the first transition state in the aqueous oxidation of the Si-C bond of Si(OSiH3)2(OH)-CH3 (a cluster model of a low-k organosilicate) by H2O2 with F⁻, 3 further explicit waters, etchant at 1 mol/L, its parts already together, multistep oxidation; at this point: Si-O forms and H transfer by B3LYP-D4/C-PCM -> Si-C distance (bond to the leaving group) 1.863 Å, magnitude of the imaginary frequency 85 cm-1, Si-O distance (forming bond) 2.051 Å, angle between the forming bond and the bond to the leaving group 90 degrees